First-principles data

[r2SCAN+rVV10] rhombohedral Cr1 Cu2 S8 V3 (space group R3̄m, No. 166): net spin moment = 0.50 μB/atom
[HSE] orthorhombic Fe2 Ge1 O5 (space group Pbam, No. 55): net spin moment = 0.00 μB/atom
[r²SCAN] hexagonal B4 Gd1 Ta1 (space group P6/mmm, No. 191): net spin moment = 0.00 μB/atom
[r2SCAN+rVV10] monoclinic Cr2 Pd1 Se4 (space group C2/m, No. 12): net spin moment = 0.00 μB/atom
[r2SCAN+U] monoclinic Cu2 F6 Fe1 (space group P2₁/c, No. 14): net spin moment = 0.00 μB/atom
[r2SCAN+rVV10] AgMoPO4F2 (space group I-4): net spin moment = 0.00 μB/atom
[r²SCAN] monoclinic Au2 Hf1 O5 (space group P2₁/c, No. 14): net spin moment = 0.00 μB/atom
[HSEsol] cubic Ca1 Cs6 Sn8 (space group Pa3̄, No. 205): net spin moment = 0.00 μB/atom
[r²SCAN] BaCaPtAs2 (space group Pmmn): net spin moment = 0.00 μB/atom
[r2SCAN+U] monoclinic Bi3 O7 W1 (space group C2, No. 5): net spin moment = 0.00 μB/atom
[r2SCAN+rVV10] Mn3Se2S (space group Cmc21): net spin moment = 0.00 μB/atom
[r²SCAN] monoclinic Cd2 Cu2 O5 (space group C2/c, No. 15): net spin moment = 0.00 μB/atom